Calculated properties

Within r2SCAN with HSE06 band edges, H in an interstitial position (H(i)) in Li4P2S6 [No. 164] (remark: further charges may be stable) is found to have a transition level above valence band (+1/-1) of 1.73 eV and a transition level below conduction band (+1/-1) of 2.00 eV.
Within r2SCAN with HSE06 band edges, a substitutional Ru impurity (Ru(Ge)) in Ge (remark: further charges may be stable) is found to have an emission width at 300 K (hole capture at charge -1) of 0.23 eV.
A (001) slab of BaZn2 [No. 15] (Zn termination above Ba) was studied in r²SCAN, where its work function equals 2.68 eV.
Within HSE06, the S self-interstitial (S(i)) in argyrodite Ag7PS6 is found to have a transition level above valence band (+2/+1) of 0.21 eV, a transition level below conduction band (+2/+1) of 1.75 eV, a transition level above valence band (+1/0) of 0.61 eV and a transition level below conduction band (+1/0) of 1.36 eV.
Within r2SCAN with HSE06 band edges, F replacing Te (F(Te)) in arsenopyrite-type RuSbTe (remark: further charges may be stable) is found to have a zero phonon line (electron capture at charge +1) of 0.54 eV, a relaxation energy (electron capture at charge +1) of 0.28 eV, a mean phonon energy (electron capture at charge +1) of 22 meV and a classical barrier to nonradiative capture (electron capture at charge +1) of 0.06 eV.
Nd replacing Zr (Nd(Zr)) in 1T-ZrS2 (in the growth environment that most promotes this defect) was studied in r2SCAN+rVV10 with HSE06 band edges, where its formation energy with Fermi level in mid gap equals 1.63 eV.
Within r²SCAN, a (10-11) slab of CoRu3 [No. 187] (Ru termination above Ru and Co and, on the other side, Ru termination above Co) is found to have a mean surface energy of 2.88 J/m² and a mean tensile surface stress averaged over directions of 1.9 N/m.
Within r²SCAN, a (110) slab of ScRuPdGa [No. 216] (ScRuPdGa termination above ScRuPdGa) is found to have an outer atoms move out from slab middle (Sc) of 0.13 Å, an outer atoms move out from slab middle (Ru) of -0.15 Å, an outer atoms move out from slab middle (Pd) of -0.09 Å and an outer atoms move out from slab middle (Ga) of 0.02 Å.